First-principles data

Within r²SCAN, ZnYCsTe3 (Cmcm, #63) is found to have a shear modulus of elasticity of 12 GPa and a tensile modulus of 31 GPa.
a (107)-oriented Sn3In4Hg2 surface (I4/mmm, #139) was studied in r²SCAN, where its surface energy σ equals 0.27 J m-2.
Within PBEsol, In6AgSe7 (R-3, #148) is found to have a shear modulus of elasticity of 26 GPa and a tensile modulus of 69 GPa.
Within r²SCAN, a (231)-oriented Cu4Ge surface (I4/m, #87) is found to have a work function φ of 4.81 eV.
Within r2SCAN+rVV10, Au3Sc2YSb4 (I-42d, #122) is found to have a shear modulus of elasticity of 39 GPa and a tensile modulus of 103 GPa.
Within r²SCAN, HgCaO2 (R-3m, #166) is found to have a theoretical density of 6.56 g/cm3 and a cohesive energy E_c of 3.98 eV per atom.
Within r2SCAN+U, Ni4CaO8 (R-3m, #166) is found to have a cell volume per atom of 11.9 A^3/atom.
Within r2SCAN+rVV10, YInTe2 (R-3m) is found to have a formation enthalpy of -1.14 eV per atom.
Within PBEsol, NbB2 (I4_1/amd, #141) is found to have an Allen–Dynes logarithmic average frequency of 36.4 meV, an intrinsic London penetration depth of 31 nm, a clean-limit coherence length of 103 nm, a relative width of the superconducting gap distribution on the Fermi surface of 30 % and a λ × mean-squared phonon energy of 1471 meV².
LiVO2 (Cmc21) was studied in r2SCAN+U, where its formation enthalpy equals -2.44 eV per atom.
Within r2SCAN+rVV10, IrNi2Ba2 (R-3m, #166) is found to have a formation enthalpy of -0.14 eV per atom.
Ga5Rh (I4/mcm, #140) (spin-orbit: if heavy) was studied in anisotropic Eliashberg theory in r2SCAN, where its anisotropic Migdal–Eliashberg critical temperature T_c (r²SCAN, SOC-corrected where applicable) equals 6.7 K.
Within DD-r2SCANH with spin-orbit coupling, MgCd2In2As2Se2S (Imm2) is found to have a theoretical VBM–CBM gap of 1.28 eV.
Within r2SCAN+rVV10, a (0001)-oriented WTe2 surface (R-3m, #166) is found to have a VBM depth below vacuum of 4.89 eV.
Within Boltzmann equation in r2SCAN, with B's mass set to 24, WYB4 (Pbam, #55) (temperature: 300, mass of: B, mass: 24.0) is found to have a relative coherence contribution to the lattice thermal conductivity at 300 K (BTE, r2SCAN, one element's mass changed) of 0.88 %, a r2SCAN BTE 4ph share of heat-carrying phonon scattering at T = 300 K with mass substitution on one element of 1.1 %, a mean free path above which phonons carry half of the heat at 300 K (Boltzmann transport equation, r²SCAN, altered mass for one element) of 159.8 nm, a BTE-calculated LTC along the a axis at 300 K using r2SCAN with one element assigned a different mass of 24.47 W/m-K, a r2SCAN lattice thermal conductivity κ_lat in the b direction at 300 K from the Boltzmann transport equation with one element's mass altered of 21.56 W/m-K and a c-axis lattice thermal conductivity at 300 K from the Boltzmann transport equation in r2SCAN with the atomic mass of one element altered of 30.52 W/m-K.
WMoSe2S2 (Pmc21) (temperature: 300) was studied in r2SCAN+rVV10, where its r2SCAN Boltzmann-transport lattice thermal conductivity κ_l along the best-conducting direction at 300 K equals 72.28 W/m-K, its average lattice thermal conductivity κ_L at 300 K without isotope scattering (Boltzmann transport equation, r2SCAN) equals 46.37 W/m-K, its four-phonon (4ph) share of scattering among the phonons responsible for heat transport at 300 K from the Peierls–Boltzmann equation in r2SCAN equals 2.0 %, its cutoff MFP giving half of the total lattice thermal conductivity at 300 K by the BTE with the r2SCAN meta-GGA equals 192.9 nm, its κ_ph,a (300 K, r2SCAN BTE) equals 72.28 W/m-K and its phonon thermal conductivity along b at 300 K from r²SCAN Boltzmann transport calculations equals 53.27 W/m-K.